non-crystalline SiO₂ with 4.1 surface OH groups per square nanometer, reaction O-H* + PH2(tBu) → O-PH(tBu)* + H2 (PH2(tBu) = (tert-butyl)phosphine), 1.45 nm² periodic slab, gas held at 10 Pa by transition-state theory on r²SCAN+rVV10 (remark: this method missed its lab check on sticking probabilities; one patch of a glass that a learned potential made; the slab has a lower form; with estimated vibrations) => log10 of the site-normalized net reaction rate in s⁻¹ at 150 °C, with competing channels neglected -25.0, log10 of the site-normalized net reaction rate in s⁻¹ at 250 °C, with competing channels neglected -20.5, log10 of the site-normalized net reaction rate in s⁻¹ at 350 °C, with competing channels neglected -17.4, log10 of the site-normalized net reaction rate in s⁻¹ at 450 °C, with competing channels neglected -15.2